With r2SCAN + a Boltzmann size-effect model, we obtain for L10 PtZn [P4/mmm, No. 123] (single-crystalline, (110) top surface, I ∥ [001], specularity parameter p = 0 at all surfaces) (remark: not checked against measurements; its bulk resistivity comes from a calculation that missed its lab check) a film resistivity ρ at t = 5 nm, T = 295 K of 7.41 μΩ cm, a film resistivity ρ at t = 10 nm, T = 295 K of 5.32 μΩ cm and a film resistivity ρ at t = 20 nm, T = 295 K of 4.04 μΩ cm.
Calculations on δ-Pd2Al3 [P-3m1] (averaged over orientations, single crystal with fully diffuse surfaces) with PBEsol + a Boltzmann size-effect model (remark: not checked against measurements; its bulk resistivity comes from a calculation that missed its lab check) yield a film resistivity ρ at t = 5 nm, T = 295 K of 19.4 μΩ cm, a film resistivity ρ at t = 10 nm, T = 295 K of 13.4 μΩ cm, a film resistivity ρ at t = 20 nm, T = 295 K of 9.98 μΩ cm and a film resistivity ρ at t = 50 nm, T = 295 K of 7.75 μΩ cm.
Calculations on ThCr2Si2-type YIr2Si2 (single-crystalline, (001) top surface, I ∥ [100], specularity parameter p = 0 at all surfaces) with r2SCAN + a Boltzmann size-effect model (remark: not checked against measurements; its bulk resistivity comes from a calculation that missed its lab check) yield a film resistivity ρ at t = 5 nm, T = 295 K of 49.3 μΩ cm, a film resistivity ρ at t = 10 nm, T = 295 K of 37.7 μΩ cm and a film resistivity ρ at t = 20 nm, T = 295 K of 31.2 μΩ cm.
Calculations on NiSi [Pmmn] ((110) top surface, current along [1-10], single crystal with fully diffuse surfaces, with the a axis shorter than b) with r2SCAN + a Boltzmann size-effect model (remark: not checked against measurements; its bulk resistivity comes from a calculation that missed its lab check) yield a film resistivity ρ at t = 5 nm, T = 295 K of 24.2 μΩ cm, a film resistivity ρ at t = 10 nm, T = 295 K of 18.1 μΩ cm and a film resistivity ρ at t = 20 nm, T = 295 K of 14.6 μΩ cm.
With r2SCAN + a Boltzmann size-effect model, we obtain for CrB-type NbB (single-crystalline, (100) top surface, I ∥ [001], specularity parameter p = 0 at all surfaces) (remark: not checked against measurements; its bulk resistivity comes from a calculation that missed its lab check) a film resistivity ρ at t = 5 nm, T = 295 K of 20.4 μΩ cm, a film resistivity ρ at t = 10 nm, T = 295 K of 14.6 μΩ cm and a film resistivity ρ at t = 20 nm, T = 295 K of 11.4 μΩ cm.
With r2SCAN + a Boltzmann size-effect model, we obtain for fluorite-type PtGa2 [Fm-3m, No. 225] (single-crystalline, (111) top surface, I ∥ [10-1], specularity parameter p = 0 at all surfaces) (remark: not checked against measurements; its bulk resistivity comes from a calculation that missed its lab check) a film resistivity ρ at t = 5 nm, T = 295 K of 19.3 μΩ cm, a film resistivity ρ at t = 10 nm, T = 295 K of 14.8 μΩ cm and a film resistivity ρ at t = 20 nm, T = 295 K of 12.6 μΩ cm.
With PBEsol + a Boltzmann size-effect model, we obtain for ε1-Cu3Ge [Pmmn, No. 59] (averaged over crystal orientations, single-crystalline, specularity p = 0, a axis shorter than b) (remark: not checked against measurements; its bulk resistivity comes from a calculation that missed its lab check) a film resistivity ρ at t = 5 nm, T = 295 K of 16.6 μΩ cm, a film resistivity ρ at t = 10 nm, T = 295 K of 12.2 μΩ cm, a film resistivity ρ at t = 20 nm, T = 295 K of 9.83 μΩ cm and a film resistivity ρ at t = 50 nm, T = 295 K of 8.39 μΩ cm.
With PBEsol + a Boltzmann size-effect model, we obtain for NbRh [Pmma] ((111) top surface, current in that plane and perpendicular to [01-1], single crystal with fully diffuse surfaces) (remark: not checked against measurements; its bulk resistivity comes from a calculation that missed its lab check; the lattice has imaginary phonons at 295 K in one or more functionals) a film resistivity ρ at t = 5 nm, T = 295 K of 59.9 μΩ cm, a film resistivity ρ at t = 10 nm, T = 295 K of 53.9 μΩ cm and a film resistivity ρ at t = 20 nm, T = 295 K of 51.1 μΩ cm.
Calculations on Re3N [P-6m2] (averaged over orientations, single crystal with fully diffuse surfaces) with RPBE + a Boltzmann size-effect model (remark: not checked against measurements; its bulk resistivity comes from a calculation that missed its lab check) yield a film resistivity ρ at t = 5 nm, T = 295 K of 25.3 μΩ cm, a film resistivity ρ at t = 10 nm, T = 295 K of 20.5 μΩ cm, a film resistivity ρ at t = 20 nm, T = 295 K of 18.1 μΩ cm and a film resistivity ρ at t = 50 nm, T = 295 K of 16.8 μΩ cm.
With r2SCAN+SOC + a Boltzmann size-effect model, we obtain for Mo3B2 [P4/mbm, No. 127] (monocrystalline, zero surface specularity, mean over crystallographic orientations) (remark: not checked against measurements; its bulk resistivity comes from a calculation that missed its lab check) a film resistivity ρ at t = 5 nm, T = 295 K of 31.3 μΩ cm, a film resistivity ρ at t = 10 nm, T = 295 K of 26.5 μΩ cm, a film resistivity ρ at t = 20 nm, T = 295 K of 24.2 μΩ cm and a film resistivity ρ at t = 50 nm, T = 295 K of 22.9 μΩ cm.
Calculations on hcp Re (monocrystalline, zero surface specularity, mean over crystallographic orientations) with RPBE + a Boltzmann size-effect model (remark: the lattice has imaginary phonons at 295 K in one or more functionals) yield a film resistivity ρ at t = 5 nm, T = 295 K of 21.7 μΩ cm, a film resistivity ρ at t = 10 nm, T = 295 K of 18.3 μΩ cm, a film resistivity ρ at t = 20 nm, T = 295 K of 16.6 μΩ cm and a film resistivity ρ at t = 50 nm, T = 295 K of 15.6 μΩ cm.
Calculations on CaCo2Si2 [I4/mmm, No. 139] ((111) surface orientation, in-plane transport direction orthogonal to [1-10], no grain boundaries, purely diffuse surface scattering) with r2SCAN + a Boltzmann size-effect model (remark: not checked against measurements; its bulk resistivity comes from a calculation that missed its lab check) yield a film resistivity ρ at t = 5 nm, T = 295 K of 19.1 μΩ cm, a film resistivity ρ at t = 10 nm, T = 295 K of 14.1 μΩ cm and a film resistivity ρ at t = 20 nm, T = 295 K of 11.3 μΩ cm.
Calculations on Pd5AgP [P4/mmm] ((100) top surface, current along [010], single crystal with fully diffuse surfaces) with r2SCAN + a Boltzmann size-effect model (remark: not checked against measurements; its bulk resistivity comes from a calculation that missed its lab check) yield a film resistivity ρ at t = 5 nm, T = 295 K of 17.8 μΩ cm, a film resistivity ρ at t = 10 nm, T = 295 K of 13.8 μΩ cm and a film resistivity ρ at t = 20 nm, T = 295 K of 11.4 μΩ cm.
With PBEsol + a Boltzmann size-effect model, we obtain for ZrNi2Al5 [I4/mmm, No. 139] (monocrystalline, zero surface specularity, mean over crystallographic orientations) (remark: not checked against measurements; its bulk resistivity comes from a calculation that missed its lab check) a film resistivity ρ at t = 5 nm, T = 295 K of 36.9 μΩ cm, a film resistivity ρ at t = 10 nm, T = 295 K of 27.0 μΩ cm, a film resistivity ρ at t = 20 nm, T = 295 K of 21.5 μΩ cm and a film resistivity ρ at t = 50 nm, T = 295 K of 18.1 μΩ cm.
With r2SCAN + a Boltzmann size-effect model, we obtain for V3B2 [P4/mbm, No. 127] ((100) surface orientation, in-plane transport direction orthogonal to [001], no grain boundaries, purely diffuse surface scattering) (remark: not checked against measurements; its bulk resistivity comes from a calculation that missed its lab check) a film resistivity ρ at t = 5 nm, T = 295 K of 27.9 μΩ cm, a film resistivity ρ at t = 10 nm, T = 295 K of 20.3 μΩ cm and a film resistivity ρ at t = 20 nm, T = 295 K of 16.0 μΩ cm.
With r2SCAN + a Boltzmann size-effect model, we obtain for hexagonal close-packed Ru (single-crystalline, (0001) top surface, I ∥ [11-20], specularity parameter p = 0 at all surfaces) a film resistivity ρ at t = 5 nm, T = 295 K of 10.6 μΩ cm, a film resistivity ρ at t = 10 nm, T = 295 K of 8.93 μΩ cm and a film resistivity ρ at t = 20 nm, T = 295 K of 7.97 μΩ cm.